Calculated properties

According to optB88-vdW//r²SCAN+rVV10, the reaction C2H5S* + H2O → EtSH + OH* at a full inhibitor layer of ethanethiol (bound by EtSH + OH* → C2H5S* + H2O; 3.3 per nm²) on a-HfO₂ with a surface OH coverage of 6.7 per nm² (1.19 nm² of surface per supercell) (remark: r2SCAN+rVV10 missed its lab check on layers' densities and losses; one patch of a glass that a learned potential made; the reference surface relaxed to a lower form) has a reaction energy (from the separated reactants to the adsorbed products) of -0.66 eV, a reaction energy (from the separated reactants to the separated products) of 0.10 eV and a desorption energy of the gaseous product of 0.76 eV.